DFT results

Task: estimate the r2SCAN+U result for post-spinel Mn3O4.
Answer: single-axis rms displacement u_rms (Mn, 298 K) 0.074 angstrom and single-axis rms displacement u_rms (O, 298 K) 0.079 angstrom

Q: What does DFT-r2SCAN give for CaGeMgO4 olivine?
A: The single-axis rms displacement u_rms (Ca, 298 K) is 0.077 angstrom, the single-axis rms displacement u_rms (Mg, 298 K) is 0.079 angstrom, the single-axis rms displacement u_rms (Ge, 298 K) is 0.068 angstrom and the single-axis rms displacement u_rms (O, 298 K) is 0.081 angstrom.

Task: estimate the DFT-r2SCAN result for Ba2YIrO6 (Fm-3m).
Answer: single-axis rms displacement u_rms (Ba, 298 K) 0.086 angstrom, single-axis rms displacement u_rms (Y, 298 K) 0.059 angstrom, single-axis rms displacement u_rms (Ir, 298 K) 0.051 angstrom and single-axis rms displacement u_rms (O, 298 K) 0.092 angstrom

Task: estimate the DFT-r2SCAN result for CrSi2-type Ge2Nb.
Answer: single-axis rms displacement u_rms (Nb, 298 K) 0.057 angstrom and single-axis rms displacement u_rms (Ge, 298 K) 0.068 angstrom

Q: What does r2SCAN+U give for CoF4Li (P21/c, #14)?
A: The single-axis rms displacement u_rms (Li, 298 K) is 0.132 angstrom, the single-axis rms displacement u_rms (Co, 298 K) is 0.077 angstrom and the single-axis rms displacement u_rms (F, 298 K) is 0.106 angstrom.

Q: What does r2SCAN+rVV10 give for Ag3Bi2CsK2 (R-3m, #166)?
A: The single-axis rms displacement u_rms (Cs, 298 K) is 0.161 angstrom, the single-axis rms displacement u_rms (K, 298 K) is 0.164 angstrom, the single-axis rms displacement u_rms (Ag, 298 K) is 0.162 angstrom and the single-axis rms displacement u_rms (Bi, 298 K) is 0.132 angstrom.

Task: estimate the r2SCAN+rVV10 result for GeAsSe (C2/m).
Answer: single-axis rms displacement u_rms (Ge, 298 K) 0.107 angstrom, single-axis rms displacement u_rms (As, 298 K) 0.108 angstrom and single-axis rms displacement u_rms (Se, 298 K) 0.125 angstrom

Q: What does DFT-r2SCAN give for Ba3N2O12Si6 (P-3, #147)?
A: The single-axis rms displacement u_rms (Ba, 298 K) is 0.095 angstrom, the single-axis rms displacement u_rms (Si, 298 K) is 0.068 angstrom, the single-axis rms displacement u_rms (O, 298 K) is 0.091 angstrom and the single-axis rms displacement u_rms (N, 298 K) is 0.078 angstrom.

Q: What does DFT-r2SCAN give for Ga2(SeO4)3 (R-3)?
A: The single-axis rms displacement u_rms (Ga, 298 K) is 0.080 angstrom, the single-axis rms displacement u_rms (Se, 298 K) is 0.077 angstrom and the single-axis rms displacement u_rms (O, 298 K) is 0.113 angstrom.

Task: estimate the DFT-r2SCAN result for La2N2Se (C2/c, #15).
Answer: single-axis rms displacement u_rms (La, 298 K) 0.078 angstrom, single-axis rms displacement u_rms (N, 298 K) 0.088 angstrom and single-axis rms displacement u_rms (Se, 298 K) 0.083 angstrom

Q: What does DFT-r2SCAN give for AgGaO4Zn2 (I-42m, #121)?
A: The single-axis rms displacement u_rms (Ag, 298 K) is 0.139 angstrom, the single-axis rms displacement u_rms (Zn, 298 K) is 0.095 angstrom, the single-axis rms displacement u_rms (Ga, 298 K) is 0.083 angstrom and the single-axis rms displacement u_rms (O, 298 K) is 0.096 angstrom.

Q: What does DFT-r2SCAN give for CW2 (P-31m, #162)?
A: The single-axis rms displacement u_rms (W, 298 K) is 0.056 angstrom and the single-axis rms displacement u_rms (C, 298 K) is 0.060 angstrom.

Task: estimate the DFT-r2SCAN result for Al5Mo (P6322, #182).
Answer: single-axis rms displacement u_rms (Mo, 298 K) 0.054 angstrom and single-axis rms displacement u_rms (Al, 298 K) 0.074 angstrom

Task: estimate the DFT-r2SCAN result for NbO5Sb (C2/c, #15).
Answer: single-axis rms displacement u_rms (Nb, 298 K) 0.073 angstrom, single-axis rms displacement u_rms (Sb, 298 K) 0.053 angstrom and single-axis rms displacement u_rms (O, 298 K) 0.090 angstrom

Task: estimate the DFT-r2SCAN result for Bi4CaO9 (P2/c, #13).
Answer: single-axis rms displacement u_rms (Ca, 298 K) 0.089 angstrom, single-axis rms displacement u_rms (Bi, 298 K) 0.078 angstrom and single-axis rms displacement u_rms (O, 298 K) 0.103 angstrom

Q: What does DFT-r2SCAN give for LiO2Sm (P21/c, #14)?
A: The single-axis rms displacement u_rms (Li, 298 K) is 0.120 angstrom, the single-axis rms displacement u_rms (Sm, 298 K) is 0.063 angstrom and the single-axis rms displacement u_rms (O, 298 K) is 0.077 angstrom.

Task: estimate the DFT-r2SCAN result for Ba2Mg3F10 (C2/m).
Answer: single-axis rms displacement u_rms (Ba, 298 K) 0.092 angstrom, single-axis rms displacement u_rms (Mg, 298 K) 0.082 angstrom and single-axis rms displacement u_rms (F, 298 K) 0.111 angstrom

Task: estimate the r2SCAN+rVV10 result for Rb3NaTh2S6 (C2/m).
Answer: single-axis rms displacement u_rms (Rb, 298 K) 0.133 angstrom, single-axis rms displacement u_rms (Na, 298 K) 0.148 angstrom, single-axis rms displacement u_rms (Th, 298 K) 0.089 angstrom and single-axis rms displacement u_rms (S, 298 K) 0.108 angstrom

Q: What does r2SCAN+rVV10 give for Rb2S4W (Pnma, #62)?
A: The single-axis rms displacement u_rms (Rb, 298 K) is 0.164 angstrom, the single-axis rms displacement u_rms (W, 298 K) is 0.121 angstrom and the single-axis rms displacement u_rms (S, 298 K) is 0.166 angstrom.

Q: What does DFT-r2SCAN give for TaB (Cmcm)?
A: The single-axis rms displacement u_rms (Ta, 298 K) is 0.041 angstrom and the single-axis rms displacement u_rms (B, 298 K) is 0.060 angstrom.

Q: What does DFT-r2SCAN give for BiIrSe (P213, #198)?
A: The single-axis rms displacement u_rms (Bi, 298 K) is 0.063 angstrom, the single-axis rms displacement u_rms (Ir, 298 K) is 0.059 angstrom and the single-axis rms displacement u_rms (Se, 298 K) is 0.064 angstrom.

Q: What does DFT-r2SCAN give for CTlZr2 MAX phase?
A: The single-axis rms displacement u_rms (Zr, 298 K) is 0.058 angstrom, the single-axis rms displacement u_rms (Tl, 298 K) is 0.088 angstrom and the single-axis rms displacement u_rms (C, 298 K) is 0.068 angstrom.

Task: estimate the DFT-r2SCAN result for EuS3Zr (Pnma, #62).
Answer: single-axis rms displacement u_rms (Eu, 298 K) 0.110 angstrom, single-axis rms displacement u_rms (Zr, 298 K) 0.085 angstrom and single-axis rms displacement u_rms (S, 298 K) 0.098 angstrom

Task: estimate the DFT-r2SCAN result for AsCa2NZn (P21/m, #11).
Answer: single-axis rms displacement u_rms (Ca, 298 K) 0.091 angstrom, single-axis rms displacement u_rms (Zn, 298 K) 0.093 angstrom, single-axis rms displacement u_rms (As, 298 K) 0.092 angstrom and single-axis rms displacement u_rms (N, 298 K) 0.089 angstrom